Simulation summary

[rev-vdW-DF2] W(CH2)(CH3) adsorbed on the Si-terminated (112) surface of tetragonal WSi2: shortest bond from adsorbate W to surface Si = 2.53 Å, shortest bond from adsorbate W to surface W = 3.16 Å, shortest bond from adsorbate C to surface Si = 1.87 Å, W-C bond length within the adsorbate = 2.13 Å, longest C-H bond length within the adsorbate = 1.11 Å